Task: estimate the r2SCAN+rVV10 result for Ba2LaMnSe5 (barium lanthanum manganese selenide) [Cmc2_1].
Answer: effective mass of electrons along the crystallographic b axis 3.4 m_e, c-axis electron effective mass 4.5 m_e and electron effective mass along [100] 5.4 m_e